formula  space group  system  functional  −eΔφ across the fault, going toward the cation face (φ = electrostatic potential) [eV]
boron nitride (BN)  F-43m, #216  (111) intrinsic stacking fault, ε_xx = ε_yy = +2%, with x and y in the plane  PBEsol on r2SCAN geometries  0.113
silicon carbide (SiC)  P6₃mc, #186  single Shockley fault with Zhdanov notation (4,2) on (0001), 6H stacking, Zhdanov indices ordered towards the Si face, biaxial ε_∥ = −2%, negative for compression  PBEsol on r2SCAN geometries  0.000
ZnTe  F-43m  extrinsic stacking fault on (111)  HSE06 on r2SCAN geometries  -0.013
GaAs  F-43m  intrinsic stacking fault on (111), under 2% tensile biaxial strain in the plane  LDA on r2SCAN geometries  0.003
InP  F-43m  coherent twin boundary on (111), a rotation twin, under 3% tensile strain along the plane's normal, counting the work against that constant stress  HSE06 on r2SCAN geometries  0.014
zinc selenide (ZnSe)  F-43m, #216  coherent twin boundary with (111) as the twin plane, rotation twin, stretched 3% perpendicular to the twin plane, work against the corresponding constant stress counted  LDA on r2SCAN geometries  -0.001
indium antimonide (InSb)  F-43m, #216  (111) intrinsic stacking fault, normal strain of −3% across the plane (negative = compressive), σ_⊥ held at the resulting value and its work included  LDA on r2SCAN geometries  -0.005
GaSb  F-43m  intrinsic stacking fault on (111), under 3% compressive strain along the plane's normal, counting the work against that constant stress  HSE06 on r2SCAN geometries  -0.018